Simulation summary

rev-vdW-DF2 predicts that the reaction AlCpCl2* → AlCl2* + (Cp)* on Al/Ru-terminated RuAl(110) (remark: this method puts whole depositions too far uphill; an adsorbate's ring lies on the surface, and has nearly left its metal) has a reaction energy (each species adsorbed separately) of 0.15 eV.

DFT-r2SCAN gives (110) cleavage of tetragonal iridium dioxide (IrO2) (space group #136) (rutile-type structure, cut between atomic planes 0.74 Å apart, with O outermost on both sides) (remark: may be of another magnetic state) a rigid separation energy (at a rigid opening of 0.15 Å) of 0.223 J/m², a rigid separation energy (at a rigid opening of 0.3 Å) of 0.684 J/m², a rigid separation energy (at a rigid opening of 0.37 Å) of 0.924 J/m², a rigid separation energy (at a rigid opening of 0.45 Å) of 1.198 J/m², a rigid separation energy (at a rigid opening of 0.6 Å) of 1.679 J/m² and a rigid separation energy (at a rigid opening of 0.8 Å) of 2.217 J/m².

r²SCAN ΔSCF on r²SCAN+rVV10 geometries gives a surface Si atom (bonded to 3 N, and to N of the adsorbate; 0.3 Å below the adsorbate-free surface's top heavy atom; one of 3 alike) beside intact adsorbed W(NtBu)2(NMe2)2 on pristine β-Si3N4(0001) (coverage 0.67 per nm²) (remark: its lab check passed, but had no case like this; the surface is metastable, as it has a lower form; partly dissociated, with a bond stretched by over 18%) a core-level Si 2p3/2 binding energy (from the vacuum level of the adsorbate-free surface, calibrated to one measured line) of 106.95 eV, a core-level Si 2p3/2 binding-energy shift (relative to the substrate's own line) of 0.14 eV, an initial-state part of the Si 2p3/2 shift (relative to the substrate's own line) of 0.24 eV and a final-state (screening) part of the Si 2p3/2 shift (relative to the substrate's own line) of -0.10 eV.

optB88-vdW on rev-vdW-DF2 geometries predicts that an ordered monolayer of the alcohol C8H18O (R-OH → RO* + ½ H2, R = octyl) on pristine (111) facet of Ni (5.5 molecules per nm², 2 per cell) (remark: this kind of calculation missed its lab check; such changes were mostly too negative; noisy by about 0.05 eV) has a change in work function on coating of -2.17 eV.

DD-PBE0 on HSE06 geometries gives Si on Hf's site next to W on Hf's site in monoclinic HfO2 (space group P21/c) (charge +1, spin 1/2, about C1 symmetry, nucleus: Hf with 7 O at 2.06 to 2.28 Å, 3.43 Å from the atom with the most spin) a net spin on the atom (in its Voronoi cell) of 0.005 electrons.

rev-vdW-DF2 gives the reaction Ni(iPr-amd)* → Ni(CH3CH(CH3)NC(CH3)NC(CH3)CH3)* + H* on Al-terminated NiAl(100) (iPr-amd: N,N'-diisopropylacetamidinate) (remark: this method puts whole depositions too far uphill) a reaction energy (each species adsorbed separately) of -0.19 eV.

r²SCAN+rVV10 predicts that the reaction AsH3(g) → AsH2* + H* (dissociative adsorption; AsH2 goes to the Al rest atom and H to the Al adatom) at an adatom and the nearest rest atom (bare Al and bare Al) on clean 2×2-reconstructed AlN(0001) with aluminum adatoms (1.00 nm² cell) has a zero-point correction to the activation barrier (from the adsorbed state) of -0.11 eV, a zero-point correction to the transition-state energy (relative to the separated reactants) of -0.03 eV and a zero-point correction to the adsorption energy before reaction of 0.08 eV.

r²SCAN + harmonic transition-state theory predicts that one additional O atom incorporated in an amorphous ZrB2 matrix (mean over cells, no tunneling) (remark: not checked against measurements; a most stable site has a host atom moved to another place, and a lower one may have been missed; mostly host atoms move at a saddle, so the prefactor is poor; a cell of the glass isn't fully settled; the settled glass's own saddles weren't calculated, which makes the barrier unsure; for H in metallic glasses such barriers are mostly above the measured ones; a learned potential made the glass; may be off by several orders of magnitude) has a log10 of the diffusivity in m²/s (25 °C) of -55.6, a log10 of the diffusivity in m²/s (100 °C) of -45.7 and a log10 of the diffusivity in m²/s (400 °C) of -28.4.